## RuFeRhGa(110) (F-43m), film 6.3 angstroms in thickness
WC results
magnetic moment: 0.94 μB per atom

## HfCoNiSi3 (R3m), Al incorporated on the Ni sublattice, substituted fraction x = 1/4
hybrid DFT (HSE06) results
density of states within about 0.4 eV of the Fermi level: 0.298 states/eV per atom